{"compound": "NbTa2N3", "space_group": "Pmm2", "system": "under uniaxial strain of +3% in the [010] direction, other dimensions fixed", "method": "PBE", "DOS within ~0.4 eV of EF [states/eV per atom]": 0.121}
{"compound": "Al2AsSb", "space_group": "P3m1", "method": "r2SCAN", "remark": "without LO-TO splitting", "ω_max(Γ) [cm⁻¹]": 367}
{"compound": "NiPtGeSi", "space_group": "Pm", "system": "+1% isotropic strain within the (100) plane", "method": "r²SCAN+rVV10", "DOS within ~0.2 eV of EF [states/eV per atom]": 0.261}
{"compound": "Hf3N2", "space_group": "R3m", "system": "+1.5% biaxial strain in the (0001) plane, other dimensions held", "method": "PBE", "remark": "doubtful", "strain energy [meV/atom]": 8.598}